Simulation summary

Within DFT-r2SCAN, a pair made of the hydrogen interstitial and a nitrogen-for-oxygen substitution in θ-Al$_2$O$_3$ (C2/m, monoclinic) (charge 0, at a 3-fold site of O, Cs symmetry, atom: the defect's H, with 1 N as neighbours) is found to have a single-atom spring constant k$_{max}$ along the stiffest direction with all other atoms clamped of 44.0 eV/Å², a second-largest eigenvalue of the single-atom Hessian (all other atoms frozen) of 3.39 eV/Å², an on-site IFC (softest axis, other atoms fixed) of 2.05 eV/Å² and a decrease in harmonic zero-point energy on replacing hydrogen with deuterium of 91 meV.
A pair made of a native oxygen interstitial and a native oxygen interstitial in ferroelectric orthorhombic HfO$_2$ (charge +2, at a 3-fold site of O, C1 symmetry, atom: the O with the shortest nearest-neighbour distance of the defect's 3, with 1 O and 4 Hf as neighbours) was studied in DFT-r2SCAN, where its single-atom spring constant k$_{max}$ along the stiffest direction with all other atoms clamped equals 34.0 eV/Å², its second-largest eigenvalue of the single-atom Hessian (all other atoms frozen) equals 14.0 eV/Å² and its on-site IFC (softest axis, other atoms fixed) equals 5.17 eV/Å².